VNb2TaO8 (space group Pm), +4.5% shear strain between [010] and [100] by DFT (PBEsol) -> nearest-neighbor distance averaged over all atoms 1.965 angstrom, shortest V–neighbor distance in the first coordination shell 1.945 angstrom, longest V–neighbour distance in the first coordination sphere 2.044 angstrom
Nb2CB (space group R-3m), on the lattice of Mo2CB by DFT (r2SCAN) -> nearest-neighbor distance averaged over all atoms 2.205 angstrom, mean distance between the niobium site and the 6 closest atoms 2.211 angstrom
CdGeNSb (space group P3m1), on the lattice of CdTiNSb by DFT (PBE) -> nearest-neighbor distance averaged over all atoms 2.196 angstrom, avg. 1NN shell distance (Ge site) 1.836 angstrom
As2LaPd2 (space group I4/mmm), +4.5% biaxial strain in the (001) plane, other dimensions held by DFT (r2SCAN) -> nearest-neighbor distance averaged over all atoms 2.779 angstrom, shortest As–neighbor distance in the first coordination shell 2.605 angstrom, longest As–neighbour distance in the first coordination sphere 2.614 angstrom
ordered KCl0.5I0.5 (space group Amm2), on the lattice of Tl2ClI by rev-vdW-DF2 -> nearest-neighbor distance averaged over all atoms 3.201 angstrom, avg. 1NN shell distance (K site) 3.520 angstrom
As4I4P2Pb3 (space group P3m1), on the lattice of Ba3P2As4I4 by DFT (PBE) -> nearest-neighbor distance averaged over all atoms 2.546 angstrom, avg. 1NN shell distance (Pb site) 3.550 angstrom
C5Ta3W2 (space group I4/mmm), +1.6% biaxial strain in the (001) plane, other dimensions held by DFT (PBE) -> nearest-neighbor distance averaged over all atoms 2.212 angstrom, shortest W–neighbor distance in the first coordination shell 2.221 angstrom, longest W–neighbour distance in the first coordination sphere 2.253 angstrom
IrTe2 (space group P-3m1), +2.25% uniaxial strain along [11-20], other dimensions held by PBE+D3(BJ) -> nearest-neighbor distance averaged over all atoms 2.666 angstrom, shortest Ir–neighbor distance in the first coordination shell 2.666 angstrom, longest Ir–neighbour distance in the first coordination sphere 2.670 angstrom